First-principles data

Calculations on Sn2TaSe6 [R-3] with LDA yield a density of states within about 0.4 eV of the Fermi level of 0.387 states/eV per atom.